native cobalt oxide, modelled as wurtzite CoO(0001) with 5.7 bridging OH/nm², reaction [C6H6N]* + MoO2Cl2 → Cl* + [C6H6N]MoO2Cl at a full inhibitor layer of aniline (bound by aniline + OH* → C6H6N* + H2O; 3.6 per nm²), less one molecule per cell,, surface cell area 1.40 nm², p = 10 Pa / transition-state theory on HSE06-D3(BJ)//r2SCAN+rVV10 (remark: not checked against measurements; an unconfirmed saddle; with estimated vibrations) / Arrhenius activation energy of the surface reaction starting from the adsorbed state at 400 °C 0.65 eV / log10 of the forward rate constant from the adsorbed state (s⁻¹) at 400 °C 8.3 / base-10 logarithm of the reverse rate coefficient in s⁻¹ at 400 °C 10.3 / decadic logarithm of the reaction probability per incident molecule at 400 °C 0.0